DFT results

MgBi$_{2}$Te$_{4}$ (space group R$\bar{3}$m), neutral bismuth-site vacancy, 28-atom cell | r2SCAN+D3(BJ) (remark: doubtful: the moment doesn't fit the electron count, so bands are partly filled on this k-mesh) | net magnetic moment of the simulation cell (spin only) 2.379 μ_B | largest atomic spin magnetic moment 0.412 μ_B